{"compound": "orthorhombic MgSnN2", "system": "light: 520, lifetime: 1, gap: HSE06, bands: semilocal", "method": "a photovoltaic cell's simulation (drift-diffusion, with HSE06's gap and AMSET on r2SCAN's bands)", "ηPV (520 nm laser illumination) [%]": 59.4, "open-circuit voltage under 520 nm laser illumination [V]": 1.79, "short-circuit current per unit incident power under 520 nm laser illumination [mA/W]": 391, "fill factor under 520 nm laser illumination [%]": 85}
{"compound": "LiGa2AsSe2", "space_group": "I-4m2", "system": "light: 520, lifetime: 1, gap: HSE06, bands: semilocal", "method": "a photovoltaic cell's simulation (drift-diffusion, with HSE06's gap and AMSET on r2SCAN's bands)", "ηPV (520 nm laser illumination) [%]": 43.7, "open-circuit voltage under 520 nm laser illumination [V]": 1.30, "short-circuit current per unit incident power under 520 nm laser illumination [mA/W]": 395, "fill factor under 520 nm laser illumination [%]": 85}
{"compound": "2H-WTe2", "method": "a photovoltaic cell's simulation (drift-diffusion, with HSE06's gap and AMSET on r2SCAN's bands)", "ηPV (520 nm laser illumination) [%]": 20.2, "fill factor under 520 nm laser illumination [%]": 77, "short-circuit current per unit incident power under 520 nm laser illumination [mA/W]": 419, "open-circuit voltage under 520 nm laser illumination [V]": 0.63}
{"compound": "LiCu3Al4Te8", "space_group": "P-4", "system": "light: 520, lifetime: 1, gap: HSE06, bands: semilocal, shift: -0.05", "method": "a photovoltaic cell's simulation (drift-diffusion from r2SCAN and HSE06, with an input set by hand)", "remark": "with an input set by hand", "ηPV (520 nm laser illumination) [%]": 59.7, "open-circuit voltage under 520 nm laser illumination [V]": 1.70, "short-circuit current per unit incident power under 520 nm laser illumination [mA/W]": 406, "fill factor under 520 nm laser illumination [%]": 86}
{"compound": "ordered In0.25Ga0.75N", "space_group": "Pmc21", "system": "light: 520, lifetime: 1, gap: HSE06, bands: semilocal", "method": "a photovoltaic cell's simulation (drift-diffusion, with HSE06's gap and AMSET on r2SCAN's bands)", "ηPV (520 nm laser illumination) [%]": 64.3, "open-circuit voltage under 520 nm laser illumination [V]": 1.78, "short-circuit current per unit incident power under 520 nm laser illumination [mA/W]": 415, "fill factor under 520 nm laser illumination [%]": 87}
{"compound": "Bi2Mg10Te7", "space_group": "Imm2", "system": "light: 520, lifetime: 1, gap: G0W0, bands: semilocal", "method": "a photovoltaic cell's simulation (drift-diffusion, with G0W0's gap and AMSET on r2SCAN's bands)", "ηPV (520 nm laser illumination) [%]": 0.00}
{"compound": "cubic ScN", "method": "a photovoltaic cell's simulation (drift-diffusion, with HSE06's gap and AMSET on r2SCAN's bands)", "ηPV (520 nm laser illumination) [%]": 16.2, "fill factor under 520 nm laser illumination [%]": 74, "short-circuit current per unit incident power under 520 nm laser illumination [mA/W]": 410, "open-circuit voltage under 520 nm laser illumination [V]": 0.54}
{"compound": "wurtzite ZnSe", "space_group": "P63mc", "system": "light: 520, lifetime: 1, gap: G0W0, bands: semilocal", "method": "a photovoltaic cell's simulation (drift-diffusion, with G0W0's gap and AMSET on r2SCAN's bands)", "ηPV (520 nm laser illumination) [%]": 0.00}
{"compound": "ordered ZnSe0.875S0.125", "space_group": "F-43m", "system": "light: 520, lifetime: 1, gap: HSE06, bands: semilocal", "method": "a photovoltaic cell's simulation (drift-diffusion, with HSE06's gap and AMSET on r2SCAN's bands)", "ηPV (520 nm laser illumination) [%]": 62.2, "open-circuit voltage under 520 nm laser illumination [V]": 1.82, "short-circuit current per unit incident power under 520 nm laser illumination [mA/W]": 403, "fill factor under 520 nm laser illumination [%]": 85}
{"compound": "LiGaAl2As2Se2", "space_group": "Pmc21", "method": "a photovoltaic cell's simulation (drift-diffusion, with HSE06's gap and AMSET on r2SCAN's bands)", "ηPV (520 nm laser illumination) [%]": 54.3, "fill factor under 520 nm laser illumination [%]": 79, "short-circuit current per unit incident power under 520 nm laser illumination [mA/W]": 395, "open-circuit voltage under 520 nm laser illumination [V]": 1.73}
{"compound": "Bi2Mg8Te5", "space_group": "C2", "system": "light: 520, lifetime: 1, gap: G0W0, bands: semilocal", "method": "a photovoltaic cell's simulation (drift-diffusion, with G0W0's gap and AMSET on r2SCAN's bands)", "ηPV (520 nm laser illumination) [%]": 0.00}
{"compound": "LiInTe2", "space_group": "P-4m2", "method": "a photovoltaic cell's simulation (drift-diffusion, with HSE06's gap and AMSET on r2SCAN's bands)", "ηPV (520 nm laser illumination) [%]": 36.2, "fill factor under 520 nm laser illumination [%]": 84, "short-circuit current per unit incident power under 520 nm laser illumination [mA/W]": 399, "open-circuit voltage under 520 nm laser illumination [V]": 1.08}
{"compound": "ZnGa2Se4", "space_group": "P-42c", "system": "light: 520, lifetime: 1, gap: HSE06, bands: semilocal", "method": "a photovoltaic cell's simulation (drift-diffusion, with HSE06's gap and AMSET on r2SCAN's bands)", "ηPV (520 nm laser illumination) [%]": 57.9, "open-circuit voltage under 520 nm laser illumination [V]": 1.68, "short-circuit current per unit incident power under 520 nm laser illumination [mA/W]": 412, "fill factor under 520 nm laser illumination [%]": 83}